Relaxed structures from a DFT study of the etch step (*N)2(*NH)SiCl + H2O(g) → (*N)2(*NH)Si(OH) + HCl(g) (H2O replacing Cl) on β-Si3N4(0001) with 6.0 NH2 and 6.0 NH per nm²

They can include metastable forms, forms that only their symmetry keeps from distorting, and reference structures, such as a clean host or a free molecule. Many lattices were held, and may come from another functional. Learned potentials proposed many of the starting structures, and made any amorphous part.

A slab (1 Cl, 45 H, 68 N, 1 O and 45 Si atoms), relaxed in r2SCAN+rVV10 with the first 60 atoms held:
160
Lattice="13.1581 0 0 -6.5791 11.3953 0 0 0 25" pbc="T T F"
H 10.907 0.976 6
H 6.859 1.361 6
H 1.971 1.461 6
H 4.328 4.775 6
H 0.28 5.159 6
H 8.55 5.26 6
H -2.251 8.573 6
H 6.859 8.958 6
H 1.971 9.058 6
H 4.546 1.866 6.36
H -0.657 2.727 6.36
H 9.269 3.005 6.359
H -2.033 5.664 6.36
H 5.922 6.525 6.36
H 2.689 6.803 6.359
H 4.546 9.463 6.36
H -0.657 10.323 6.36
H -3.89 10.602 6.359
N 8.772 0 7.197
Si 10.487 0.212 7.197
Si 7.731 1.379 7.197
Si 1.52 2.207 7.197
N -0.203 2.392 7.197
N 4.609 2.426 7.197
N 8.752 2.779 7.197
N 2.193 3.798 7.197
Si 3.908 4.011 7.197
Si 1.152 5.177 7.197
Si 8.099 6.006 7.197
N -1.97 6.225 7.197
N 6.376 6.191 7.197
N 2.173 6.577 7.197
N -4.386 7.597 7.197
Si -2.672 7.809 7.197
Si 7.731 8.975 7.197
Si 1.52 9.804 7.197
N -0.203 9.989 7.197
N 4.609 10.023 7.197
N -4.406 10.375 7.197
N 4.386 0 8.649
N 10.985 1.02 8.649
N 1.97 1.372 8.649
N 6.783 1.406 8.649
Si 5.059 1.591 8.649
Si -1.152 2.42 8.649
Si 9.251 3.586 8.649
N -2.193 3.799 8.649
N 4.406 4.818 8.649
N 0.203 5.205 8.649
N 8.549 5.171 8.649
Si -1.52 5.389 8.649
Si 5.427 6.218 8.649
Si 2.672 7.384 8.649
N 4.386 7.597 8.649
N -2.173 8.617 8.649
N 1.97 8.969 8.649
N 6.782 9.003 8.649
Si 5.059 9.188 8.649
Si -1.152 10.017 8.649
Si -3.908 11.183 8.649
N 8.772 0 10.124
Si 10.492 0.198 10.101
Si 7.738 1.39 10.106
Si 1.507 2.213 10.091
N -0.217 2.388 10.095
N 4.617 2.412 10.1
N 8.757 2.794 10.091
N 2.193 3.8 10.131
Si 3.916 4 10.102
Si 1.16 5.194 10.101
Si 8.084 6.009 10.1
N -1.962 6.214 10.089
N 6.358 6.188 10.094
N 2.183 6.593 10.096
N -4.388 7.599 10.119
Si -2.668 7.798 10.104
Si 7.736 8.985 10.101
Si 1.506 9.807 10.101
N -0.221 9.988 10.097
N 4.617 10.009 10.093
N -4.4 10.391 10.098
Si -1.176 2.406 11.549
Si 9.244 3.612 11.547
N 8.535 5.184 11.55
Si -1.506 5.384 11.544
N 10.99 0.999 11.554
N 1.965 1.381 11.553
N 6.802 1.415 11.565
Si 5.086 1.582 11.557
N -2.193 3.798 11.631
N 4.402 4.804 11.558
N 0.216 5.219 11.553
Si 5.417 6.208 11.558
Si 2.669 7.409 11.555
N 4.388 7.6 11.647
N -2.179 8.596 11.561
N 1.95 8.978 11.556
N 6.796 9.015 11.553
Si 5.078 9.188 11.558
Si -1.169 9.993 11.556
Si -3.906 11.191 11.556
N -2.191 11.393 11.654
N -0.165 2.432 12.934
N 4.55 2.457 12.927
N 8.748 2.746 12.922
N -2.011 6.241 12.922
N 6.422 6.208 12.939
N 2.173 6.536 12.939
N -0.157 10.007 12.934
N 4.569 10.058 12.937
N -4.429 10.341 12.937
Si 10.473 0.23 13.023
Si 7.741 1.38 13.039
Si 1.519 2.253 12.953
Si 3.899 4.032 13.024
Si 1.135 5.186 13.02
Si 8.121 6.011 13.021
Si -2.681 7.805 13.04
Si 7.719 8.963 13.022
Si 1.539 9.811 13.021
N 8.769 0.001 13.166
N 2.187 3.814 13.181
N -4.39 7.606 13.159
H 9.47 2.75 13.641
H -0.506 3.12 13.608
H -2.41 5.612 13.62
H 2.923 6.502 13.629
H 6.085 6.888 13.623
H 4.182 9.425 13.636
H 4.453 1.861 13.742
H -3.814 10.478 13.731
H -0.591 10.534 13.685
N 10.9 1.134 14.425
O 1.884 1.42 14.404
N 4.343 4.911 14.436
N 0.144 5.104 14.434
N 8.691 5.197 14.427
N 6.726 8.882 14.431
N 2.084 8.989 14.435
N 6.909 1.488 14.53
N -2.15 8.451 14.532
H 11.876 1.296 14.623
H 8.361 4.268 14.645
H 5.32 5.136 14.566
H -0.549 5.831 14.561
H 1.764 8.044 14.598
H -1.17 8.692 14.598
H 6.099 9.656 14.603
H 6.233 2.222 14.679
H 2.958 0.774 15.014
H 6.695 0.686 15.099
H 1.623 1.999 15.133
H -2.699 9.12 15.051
H 10.369 0.922 15.259
H 3.907 4.613 15.298
H 0.662 4.952 15.291
H 8.791 5.772 15.253
H 7.222 8.619 15.273
H 2.08 9.538 15.284
Cl 3.975 0.215 15.813

A slab (1 Cl, 45 H, 68 N, 1 O and 45 Si atoms), relaxed in r2SCAN+rVV10 with the first 60 atoms held:
160
Lattice="13.1581 0 0 -6.5791 11.3953 0 0 0 25" pbc="T T F"
H 10.907 0.976 6
H 6.859 1.361 6
H 1.971 1.461 6
H 4.328 4.775 6
H 0.28 5.159 6
H 8.55 5.26 6
H -2.251 8.573 6
H 6.859 8.958 6
H 1.971 9.058 6
H 4.546 1.866 6.36
H -0.657 2.727 6.36
H 9.269 3.005 6.359
H -2.033 5.664 6.36
H 5.922 6.525 6.36
H 2.689 6.803 6.359
H 4.546 9.463 6.36
H -0.657 10.323 6.36
H -3.89 10.602 6.359
N 8.772 0 7.197
Si 10.487 0.212 7.197
Si 7.731 1.379 7.197
Si 1.52 2.207 7.197
N -0.203 2.392 7.197
N 4.609 2.426 7.197
N 8.752 2.779 7.197
N 2.193 3.798 7.197
Si 3.908 4.011 7.197
Si 1.152 5.177 7.197
Si 8.099 6.006 7.197
N -1.97 6.225 7.197
N 6.376 6.191 7.197
N 2.173 6.577 7.197
N -4.386 7.597 7.197
Si -2.672 7.809 7.197
Si 7.731 8.975 7.197
Si 1.52 9.804 7.197
N -0.203 9.989 7.197
N 4.609 10.023 7.197
N -4.406 10.375 7.197
N 4.386 0 8.649
N 10.985 1.02 8.649
N 1.97 1.372 8.649
N 6.783 1.406 8.649
Si 5.059 1.591 8.649
Si -1.152 2.42 8.649
Si 9.251 3.586 8.649
N -2.193 3.799 8.649
N 4.406 4.818 8.649
N 0.203 5.205 8.649
N 8.549 5.171 8.649
Si -1.52 5.389 8.649
Si 5.427 6.218 8.649
Si 2.672 7.384 8.649
N 4.386 7.597 8.649
N -2.173 8.617 8.649
N 1.97 8.969 8.649
N 6.782 9.003 8.649
Si 5.059 9.188 8.649
Si -1.152 10.017 8.649
Si -3.908 11.183 8.649
N 8.773 0 10.131
Si 10.494 0.198 10.102
Si 7.74 1.389 10.101
Si 1.507 2.212 10.095
N -0.218 2.387 10.098
N 4.614 2.413 10.095
N 8.76 2.792 10.094
N 2.191 3.8 10.128
Si 3.913 4.001 10.102
Si 1.157 5.193 10.103
Si 8.085 6.007 10.102
N -1.963 6.211 10.093
N 6.36 6.189 10.093
N 2.18 6.592 10.095
N -4.385 7.597 10.129
Si -2.665 7.797 10.102
Si 7.737 8.985 10.102
Si 1.506 9.805 10.102
N -0.219 9.99 10.094
N 4.618 10.01 10.094
N -4.403 10.393 10.093
N 4.387 0.002 11.648
N 10.99 1 11.558
N 1.961 1.379 11.56
N 6.796 1.416 11.554
Si 5.078 1.587 11.552
Si -1.171 2.406 11.554
Si 9.244 3.603 11.555
N -2.193 3.798 11.647
N 4.408 4.803 11.553
N 0.214 5.221 11.556
N 8.531 5.175 11.554
Si -1.507 5.389 11.556
Si 5.416 6.207 11.556
Si 2.668 7.403 11.556
N 4.386 7.596 11.644
N -2.168 8.6 11.554
N 1.952 8.975 11.556
N 6.793 9.008 11.552
Si 5.076 9.182 11.555
Si -1.164 10.004 11.556
Si -3.909 11.188 11.556
N -0.163 2.424 12.944
N 4.566 2.465 12.927
N 8.754 2.725 12.935
N 6.421 6.214 12.936
N -2.024 6.254 12.933
N 2.174 6.531 12.939
N -0.157 10.016 12.936
N 4.562 10.049 12.934
N -4.411 10.311 12.918
Si 10.476 0.223 13.023
Si 7.725 1.363 13.017
Si 1.52 2.258 12.966
Si 3.906 4.04 13.027
Si 1.133 5.181 13.026
Si 8.115 6.007 13.019
Si -2.687 7.829 13.02
Si 7.718 8.958 13.018
Si 1.536 9.804 13.021
N 8.77 -0.001 13.184
N 2.194 3.812 13.161
N 8.768 7.595 13.181
H 9.512 2.678 13.618
H -0.492 3.113 13.626
H -2.442 5.621 13.618
H 2.93 6.484 13.624
H 6.077 6.885 13.624
H 4.163 9.414 13.627
H -0.514 10.672 13.631
H 4.345 1.844 13.699
H -3.726 10.348 13.669
N 10.916 1.128 14.426
N 6.729 1.314 14.433
N 4.327 4.922 14.432
N 0.144 5.086 14.428
N 8.679 5.173 14.423
N -2.237 8.72 14.43
N 6.717 8.889 14.425
N 2.094 8.975 14.429
H 11.897 1.319 14.578
H 6.162 2.129 14.627
H 8.372 4.219 14.558
H 5.295 5.149 14.601
H -0.547 5.813 14.554
H 1.784 8.023 14.574
H -1.251 8.894 14.573
H 6.088 9.668 14.566
Cl 2.003 1.288 14.796
H 10.469 0.821 15.28
H 7.228 1.026 15.265
H 3.807 4.718 15.279
H 0.651 4.892 15.287
H 8.623 5.707 15.28
H -2.681 8.402 15.282
H 7.235 8.692 15.273
H 2.054 9.514 15.284
H 2.14 3.226 15.96
O 2.212 4.027 16.509
H 2.217 3.699 17.413

A slab (1 Cl, 45 H, 68 N, 1 O and 45 Si atoms), relaxed in r2SCAN+rVV10 with the first 60 atoms held:
160
Lattice="13.1581 0 0 -6.5791 11.3953 0 0 0 25" pbc="T T F"
H 10.907 0.976 6
H 6.859 1.361 6
H 1.971 1.461 6
H 4.328 4.775 6
H 0.28 5.159 6
H 8.55 5.26 6
H -2.251 8.573 6
H 6.859 8.958 6
H 1.971 9.058 6
H 4.546 1.866 6.36
H -0.657 2.727 6.36
H 9.269 3.005 6.359
H -2.033 5.664 6.36
H 5.922 6.525 6.36
H 2.689 6.803 6.359
H 4.546 9.463 6.36
H -0.657 10.323 6.36
H -3.89 10.602 6.359
N 8.772 0 7.197
Si 10.487 0.212 7.197
Si 7.731 1.379 7.197
Si 1.52 2.207 7.197
N -0.203 2.392 7.197
N 4.609 2.426 7.197
N 8.752 2.779 7.197
N 2.193 3.798 7.197
Si 3.908 4.011 7.197
Si 1.152 5.177 7.197
Si 8.099 6.006 7.197
N -1.97 6.225 7.197
N 6.376 6.191 7.197
N 2.173 6.577 7.197
N -4.386 7.597 7.197
Si -2.672 7.809 7.197
Si 7.731 8.975 7.197
Si 1.52 9.804 7.197
N -0.203 9.989 7.197
N 4.609 10.023 7.197
N -4.406 10.375 7.197
N 4.386 0 8.649
N 10.985 1.02 8.649
N 1.97 1.372 8.649
N 6.783 1.406 8.649
Si 5.059 1.591 8.649
Si -1.152 2.42 8.649
Si 9.251 3.586 8.649
N -2.193 3.799 8.649
N 4.406 4.818 8.649
N 0.203 5.205 8.649
N 8.549 5.171 8.649
Si -1.52 5.389 8.649
Si 5.427 6.218 8.649
Si 2.672 7.384 8.649
N 4.386 7.597 8.649
N -2.173 8.617 8.649
N 1.97 8.969 8.649
N 6.782 9.003 8.649
Si 5.059 9.188 8.649
Si -1.152 10.017 8.649
Si -3.908 11.183 8.649
N 8.773 -0.001 10.131
Si 10.493 0.198 10.102
Si 7.74 1.389 10.101
Si 1.507 2.212 10.095
N -0.218 2.387 10.098
N 4.615 2.413 10.095
N 8.76 2.791 10.094
N 2.191 3.799 10.129
Si 3.913 4.001 10.102
Si 1.157 5.193 10.103
Si 8.085 6.007 10.102
N -1.963 6.211 10.093
N 6.36 6.188 10.094
N 2.18 6.592 10.094
N -4.385 7.597 10.13
Si -2.665 7.797 10.102
Si 7.737 8.985 10.102
Si 1.506 9.804 10.102
N -0.219 9.99 10.094
N 4.618 10.01 10.094
N -4.403 10.393 10.093
N 4.387 0.002 11.648
N 10.99 1 11.558
N 1.96 1.378 11.56
N 6.796 1.416 11.555
Si 5.078 1.587 11.552
Si -1.171 2.406 11.555
Si 9.244 3.603 11.555
N -2.193 3.798 11.647
N 4.408 4.802 11.553
N 0.213 5.221 11.555
N 8.531 5.174 11.554
Si -1.507 5.389 11.556
Si 5.417 6.206 11.556
Si 2.668 7.402 11.556
N 4.386 7.596 11.645
N -2.168 8.6 11.554
N 1.951 8.974 11.556
N 6.793 9.009 11.552
Si 5.076 9.182 11.555
Si -1.164 10.004 11.556
Si -3.909 11.187 11.556
N -0.164 2.424 12.945
N 4.566 2.465 12.928
N 8.753 2.725 12.935
N 6.422 6.213 12.936
N -2.022 6.254 12.933
N 2.173 6.531 12.938
N -0.158 10.016 12.936
N 4.561 10.048 12.935
N -4.41 10.31 12.918
Si 10.476 0.223 13.023
Si 7.725 1.363 13.017
Si 1.519 2.258 12.966
Si 3.905 4.04 13.027
Si 1.132 5.181 13.026
Si 8.116 6.006 13.019
Si -2.686 7.829 13.02
Si 7.719 8.957 13.018
Si 1.536 9.804 13.021
N 8.77 -0.001 13.185
N 2.193 3.812 13.16
N 8.769 7.595 13.181
H 9.511 2.68 13.619
H -0.492 3.114 13.625
H -2.437 5.622 13.619
H 2.929 6.482 13.623
H 6.08 6.886 13.623
H 4.16 9.413 13.626
H -0.513 10.674 13.63
H 4.343 1.845 13.699
H -3.724 10.347 13.669
N 10.916 1.128 14.427
N 6.729 1.313 14.434
N 4.325 4.923 14.432
N 0.143 5.086 14.427
N 8.68 5.173 14.424
N -2.237 8.719 14.43
N 6.718 8.886 14.425
N 2.094 8.974 14.429
H 11.898 1.313 14.582
H 6.16 2.126 14.629
H 8.369 4.221 14.561
H 5.292 5.153 14.601
H -0.542 5.817 14.558
H 1.786 8.022 14.571
H -1.253 8.896 14.575
H 6.084 9.662 14.564
Cl 2.006 1.287 14.796
H 10.466 0.817 15.278
H 7.228 1.023 15.266
H 3.804 4.722 15.279
H 0.652 4.883 15.283
H 8.62 5.71 15.279
H -2.683 8.402 15.281
H 7.236 8.694 15.273
H 2.052 9.511 15.284
H 2.139 3.226 15.96
O 2.197 4.03 16.506
H 2.139 3.71 17.411

A slab (44 H, 68 N, 1 O and 45 Si atoms), relaxed in r2SCAN+rVV10 with the first 60 atoms held:
158
Lattice="13.1581 0 0 -6.5791 11.3953 0 0 0 25" pbc="T T F"
H 10.907 0.976 6
H 6.859 1.361 6
H 1.971 1.461 6
H 4.328 4.775 6
H 0.28 5.159 6
H 8.55 5.26 6
H -2.251 8.573 6
H 6.859 8.958 6
H 1.971 9.058 6
H 4.546 1.866 6.36
H -0.657 2.727 6.36
H 9.269 3.005 6.359
H -2.033 5.664 6.36
H 5.922 6.525 6.36
H 2.689 6.803 6.359
H 4.546 9.463 6.36
H -0.657 10.323 6.36
H -3.89 10.602 6.359
N 8.772 0 7.197
Si 10.487 0.212 7.197
Si 7.731 1.379 7.197
Si 1.52 2.207 7.197
N -0.203 2.392 7.197
N 4.609 2.426 7.197
N 8.752 2.779 7.197
N 2.193 3.798 7.197
Si 3.908 4.011 7.197
Si 1.152 5.177 7.197
Si 8.099 6.006 7.197
N -1.97 6.225 7.197
N 6.376 6.191 7.197
N 2.173 6.577 7.197
N -4.386 7.597 7.197
Si -2.672 7.809 7.197
Si 7.731 8.975 7.197
Si 1.52 9.804 7.197
N -0.203 9.989 7.197
N 4.609 10.023 7.197
N -4.406 10.375 7.197
N 4.386 0 8.649
N 10.985 1.02 8.649
N 1.97 1.372 8.649
N 6.783 1.406 8.649
Si 5.059 1.591 8.649
Si -1.152 2.42 8.649
Si 9.251 3.586 8.649
N -2.193 3.799 8.649
N 4.406 4.818 8.649
N 0.203 5.205 8.649
N 8.549 5.171 8.649
Si -1.52 5.389 8.649
Si 5.427 6.218 8.649
Si 2.672 7.384 8.649
N 4.386 7.597 8.649
N -2.173 8.617 8.649
N 1.97 8.969 8.649
N 6.782 9.003 8.649
Si 5.059 9.188 8.649
Si -1.152 10.017 8.649
Si -3.908 11.183 8.649
N 8.772 0 10.132
Si 10.494 0.2 10.102
Si 7.738 1.391 10.102
Si 1.504 2.21 10.096
N -0.22 2.393 10.094
N 4.618 2.413 10.095
N 8.759 2.794 10.095
N 2.193 3.799 10.128
Si 3.914 3.999 10.102
Si 1.159 5.189 10.102
Si 8.084 6.006 10.102
N -1.961 6.212 10.095
N 6.36 6.189 10.095
N 2.182 6.591 10.094
N -4.387 7.597 10.132
Si -2.666 7.796 10.101
Si 7.738 8.987 10.102
Si 1.507 9.805 10.102
N -0.218 9.988 10.093
N 4.618 10.01 10.094
N -4.395 10.386 10.095
N 1.949 1.374 11.542
N 10.991 1.002 11.556
N 6.795 1.421 11.557
Si 5.076 1.587 11.556
Si -1.163 2.408 11.557
Si 9.246 3.603 11.557
N -2.193 3.798 11.647
N 4.413 4.797 11.559
N 0.217 5.217 11.555
N 8.532 5.177 11.557
Si -1.502 5.384 11.556
Si 5.416 6.204 11.558
Si 2.668 7.399 11.557
N 4.387 7.596 11.646
N -2.17 8.602 11.554
N 1.953 8.972 11.555
N 6.798 9.029 11.559
Si 5.074 9.185 11.557
Si -1.16 10.005 11.554
Si -3.909 11.202 11.551
N -2.191 11.394 11.646
N -0.157 2.417 12.939
N 4.554 2.447 12.938
N 8.754 2.727 12.939
N 6.423 6.225 12.937
N -2.013 6.25 12.937
N 2.174 6.519 12.936
N -0.156 10.019 12.936
N 4.559 10.049 12.937
Si 10.477 0.228 13.02
Si 7.725 1.364 13.019
Si 1.535 2.213 13.005
Si 3.893 4.022 13.023
Si 1.143 5.157 13.02
Si 8.118 6.015 13.017
Si -2.677 7.82 13.015
Si 7.723 8.968 13.024
Si 1.539 9.806 13.018
N -4.393 10.341 12.965
N 8.772 0.001 13.182
N 2.19 3.792 13.176
N -4.383 7.607 13.177
H 4.177 1.815 13.642
H 9.515 2.676 13.618
H -0.493 3.099 13.621
H -2.428 5.618 13.623
H 2.929 6.474 13.622
H 6.083 6.903 13.621
H 4.141 9.415 13.62
H -3.584 10.196 13.58
H -0.491 10.705 13.614
H 1.908 0.399 14.135
O 2.023 1.355 14.317
N 10.916 1.131 14.425
N 6.721 1.294 14.425
N 4.333 4.921 14.429
N 0.145 5.078 14.423
N 8.683 5.185 14.423
N -2.242 8.738 14.413
N 6.718 8.897 14.425
N 2.099 8.971 14.422
H 8.379 4.228 14.546
H -1.263 8.954 14.543
H 6.049 9.646 14.545
H 11.897 1.335 14.567
H 6.07 2.054 14.571
H 5.312 5.137 14.559
H -0.516 5.824 14.59
H 1.789 8.017 14.553
H 10.478 0.816 15.28
H 7.213 1.063 15.278
H 3.905 4.59 15.284
H 0.615 4.787 15.269
H 8.6 5.712 15.282
H -2.674 8.429 15.274
H 7.225 8.722 15.284
H 2.043 9.502 15.281

A slab (1 Cl, 45 H, 68 N, 1 O and 45 Si atoms), relaxed in r2SCAN+rVV10 with the first 60 atoms held:
160
Lattice="13.1581 0 0 -6.5791 11.3953 0 0 0 25" pbc="T T F"
H 10.907 0.976 6
H 6.859 1.361 6
H 1.971 1.461 6
H 4.328 4.775 6
H 0.28 5.159 6
H 8.55 5.26 6
H -2.251 8.573 6
H 6.859 8.958 6
H 1.971 9.058 6
H 4.546 1.866 6.36
H -0.657 2.727 6.36
H 9.269 3.005 6.359
H -2.033 5.664 6.36
H 5.922 6.525 6.36
H 2.689 6.803 6.359
H 4.546 9.463 6.36
H -0.657 10.323 6.36
H -3.89 10.602 6.359
N 8.772 0 7.197
Si 10.487 0.212 7.197
Si 7.731 1.379 7.197
Si 1.52 2.207 7.197
N -0.203 2.392 7.197
N 4.609 2.426 7.197
N 8.752 2.779 7.197
N 2.193 3.798 7.197
Si 3.908 4.011 7.197
Si 1.152 5.177 7.197
Si 8.099 6.006 7.197
N -1.97 6.225 7.197
N 6.376 6.191 7.197
N 2.173 6.577 7.197
N -4.386 7.597 7.197
Si -2.672 7.809 7.197
Si 7.731 8.975 7.197
Si 1.52 9.804 7.197
N -0.203 9.989 7.197
N 4.609 10.023 7.197
N -4.406 10.375 7.197
N 4.386 0 8.649
N 10.985 1.02 8.649
N 1.97 1.372 8.649
N 6.783 1.406 8.649
Si 5.059 1.591 8.649
Si -1.152 2.42 8.649
Si 9.251 3.586 8.649
N -2.193 3.799 8.649
N 4.406 4.818 8.649
N 0.203 5.205 8.649
N 8.549 5.171 8.649
Si -1.52 5.389 8.649
Si 5.427 6.218 8.649
Si 2.672 7.384 8.649
N 4.386 7.597 8.649
N -2.173 8.617 8.649
N 1.97 8.969 8.649
N 6.782 9.003 8.649
Si 5.059 9.188 8.649
Si -1.152 10.017 8.649
Si -3.908 11.183 8.649
N 8.772 0 10.124
Si 10.492 0.198 10.1
Si 7.738 1.39 10.107
Si 1.507 2.213 10.09
N -0.216 2.387 10.095
N 4.617 2.412 10.1
N 8.757 2.794 10.091
N 2.193 3.8 10.131
Si 3.916 4 10.103
Si 1.16 5.194 10.101
Si 8.084 6.01 10.1
N -1.961 6.214 10.089
N 6.358 6.188 10.095
N 2.182 6.593 10.097
N -4.388 7.599 10.12
Si -2.668 7.799 10.104
Si 7.736 8.985 10.102
Si 1.506 9.807 10.101
N -0.22 9.987 10.097
N 4.618 10.01 10.094
N -4.402 10.392 10.097
Si -1.177 2.405 11.548
Si 9.244 3.612 11.547
Si -1.506 5.384 11.544
N 10.99 0.999 11.554
N 1.966 1.382 11.552
N 6.802 1.415 11.565
Si 5.087 1.581 11.557
N -2.192 3.798 11.631
N 4.402 4.805 11.559
N 0.217 5.219 11.554
N 8.534 5.185 11.55
Si 5.418 6.209 11.559
Si 2.67 7.41 11.557
N -2.179 8.595 11.562
N 1.951 8.979 11.556
N 6.797 9.016 11.555
Si 5.079 9.19 11.559
Si -1.169 9.992 11.555
Si -3.904 11.191 11.555
N -2.19 11.392 11.648
N 4.388 7.601 11.65
Si 1.519 2.259 12.945
N -0.165 2.433 12.934
N 4.546 2.452 12.927
N 8.751 2.747 12.923
N -2.01 6.239 12.923
N 6.422 6.211 12.941
N 2.174 6.537 12.941
N -0.158 10.006 12.933
N 4.57 10.059 12.939
N -4.425 10.343 12.937
Si 10.471 0.231 13.022
Si 7.741 1.382 13.041
Si 3.902 4.03 13.025
Si 1.136 5.187 13.019
Si 8.122 6.012 13.021
Si -2.679 7.804 13.041
Si 7.722 8.965 13.023
Si 1.538 9.813 13.021
N 8.768 0.001 13.162
N 2.189 3.814 13.181
N -4.389 7.607 13.159
H 9.477 2.749 13.638
H -0.505 3.124 13.605
H -2.413 5.61 13.619
H 2.925 6.5 13.631
H 6.089 6.896 13.622
H 4.176 9.426 13.635
H -3.811 10.483 13.733
H -0.61 10.488 13.703
H 4.492 1.868 13.755
N 10.893 1.138 14.423
O 1.867 1.418 14.408
N 4.344 4.907 14.438
N 0.145 5.102 14.434
N 8.693 5.198 14.426
N 6.731 8.886 14.432
N 2.088 8.993 14.435
N 6.926 1.515 14.54
N -2.147 8.444 14.536
H 11.867 1.3 14.631
H 8.369 4.266 14.64
H 5.32 5.146 14.558
H -0.552 5.828 14.553
H 1.773 8.047 14.599
H -1.161 8.655 14.612
H 6.095 9.656 14.594
H 6.291 2.29 14.672
H 2.9 0.823 14.949
H -2.677 9.14 15.04
H 6.588 0.715 15.052
H 1.577 1.98 15.14
H 10.348 0.94 15.252
H 3.929 4.584 15.302
H 0.668 4.966 15.29
H 8.788 5.771 15.253
H 7.235 8.646 15.276
H 2.085 9.545 15.282
Cl 3.972 0.23 15.737

A slab (1 Cl, 45 H, 68 N, 1 O and 45 Si atoms), relaxed in r2SCAN+rVV10 with the first 60 atoms held:
160
Lattice="13.1581 0 0 -6.5791 11.3953 0 0 0 25" pbc="T T F"
H 10.907 0.976 6
H 6.859 1.361 6
H 1.971 1.461 6
H 4.328 4.775 6
H 0.28 5.159 6
H 8.55 5.26 6
H -2.251 8.573 6
H 6.859 8.958 6
H 1.971 9.058 6
H 4.546 1.866 6.36
H -0.657 2.727 6.36
H 9.269 3.005 6.359
H -2.033 5.664 6.36
H 5.922 6.525 6.36
H 2.689 6.803 6.359
H 4.546 9.463 6.36
H -0.657 10.323 6.36
H -3.89 10.602 6.359
N 8.772 0 7.197
Si 10.487 0.212 7.197
Si 7.731 1.379 7.197
Si 1.52 2.207 7.197
N -0.203 2.392 7.197
N 4.609 2.426 7.197
N 8.752 2.779 7.197
N 2.193 3.798 7.197
Si 3.908 4.011 7.197
Si 1.152 5.177 7.197
Si 8.099 6.006 7.197
N -1.97 6.225 7.197
N 6.376 6.191 7.197
N 2.173 6.577 7.197
N -4.386 7.597 7.197
Si -2.672 7.809 7.197
Si 7.731 8.975 7.197
Si 1.52 9.804 7.197
N -0.203 9.989 7.197
N 4.609 10.023 7.197
N -4.406 10.375 7.197
N 4.386 0 8.649
N 10.985 1.02 8.649
N 1.97 1.372 8.649
N 6.783 1.406 8.649
Si 5.059 1.591 8.649
Si -1.152 2.42 8.649
Si 9.251 3.586 8.649
N -2.193 3.799 8.649
N 4.406 4.818 8.649
N 0.203 5.205 8.649
N 8.549 5.171 8.649
Si -1.52 5.389 8.649
Si 5.427 6.218 8.649
Si 2.672 7.384 8.649
N 4.386 7.597 8.649
N -2.173 8.617 8.649
N 1.97 8.969 8.649
N 6.782 9.003 8.649
Si 5.059 9.188 8.649
Si -1.152 10.017 8.649
Si -3.908 11.183 8.649
N 8.773 0 10.131
Si 10.494 0.198 10.102
Si 7.74 1.389 10.101
Si 1.507 2.212 10.095
N -0.218 2.387 10.098
N 4.614 2.413 10.095
N 8.76 2.791 10.094
N 2.191 3.8 10.129
Si 3.913 4.001 10.102
Si 1.157 5.193 10.103
Si 8.085 6.007 10.102
N -1.963 6.211 10.093
N 6.36 6.188 10.093
N 2.18 6.592 10.094
N -4.385 7.597 10.13
Si -2.665 7.797 10.102
Si 7.737 8.985 10.102
Si 1.506 9.805 10.102
N -0.219 9.99 10.094
N 4.618 10.01 10.094
N -4.404 10.393 10.093
N 4.387 0.002 11.648
N 10.989 1 11.558
N 1.962 1.379 11.56
N 6.796 1.416 11.555
Si 5.078 1.587 11.553
Si -1.171 2.406 11.555
Si 9.245 3.603 11.555
N -2.193 3.798 11.647
N 4.408 4.803 11.553
N 0.213 5.22 11.556
N 8.532 5.175 11.554
Si -1.507 5.389 11.556
Si 5.416 6.206 11.556
Si 2.668 7.402 11.556
N 4.386 7.596 11.645
N -2.168 8.6 11.554
N 1.952 8.975 11.556
N 6.793 9.008 11.551
Si 5.075 9.183 11.555
Si -1.164 10.004 11.556
Si -3.909 11.188 11.556
N -0.162 2.422 12.945
N 4.566 2.466 12.927
N 8.753 2.725 12.935
N 6.422 6.214 12.936
N -2.022 6.254 12.933
N 2.173 6.531 12.938
N -0.157 10.016 12.936
N 4.562 10.049 12.934
N -4.412 10.312 12.918
Si 10.475 0.224 13.023
Si 7.725 1.363 13.017
Si 1.521 2.258 12.966
Si 3.906 4.04 13.027
Si 1.133 5.18 13.026
Si 8.116 6.006 13.019
Si -2.686 7.829 13.02
Si 7.719 8.958 13.018
Si 1.536 9.803 13.021
N 8.769 -0.001 13.185
N 2.194 3.812 13.16
N 8.769 7.596 13.181
H 9.51 2.682 13.619
H -0.492 3.109 13.627
H -2.437 5.622 13.619
H 2.928 6.485 13.624
H 6.08 6.889 13.622
H 4.164 9.414 13.627
H -0.515 10.67 13.632
H 4.351 1.847 13.701
H -3.728 10.351 13.67
N 10.916 1.128 14.427
N 6.729 1.315 14.434
N 4.326 4.922 14.433
N 0.143 5.085 14.428
N 8.68 5.173 14.423
N -2.238 8.719 14.431
N 6.717 8.886 14.425
N 2.094 8.974 14.429
H 11.898 1.311 14.582
H 6.167 2.132 14.632
H 8.37 4.22 14.558
H 5.293 5.158 14.598
H -0.543 5.816 14.556
H 1.786 8.023 14.572
H -1.253 8.893 14.579
H 6.086 9.664 14.567
Cl 2.008 1.289 14.796
H 10.463 0.82 15.278
H 7.226 1.019 15.265
H 3.807 4.721 15.281
H 0.651 4.885 15.284
H 8.615 5.708 15.28
H -2.687 8.404 15.281
H 7.234 8.688 15.273
H 2.055 9.512 15.284
H 2.14 3.224 15.97
O 2.203 4.034 16.505
H 2.163 3.727 17.416
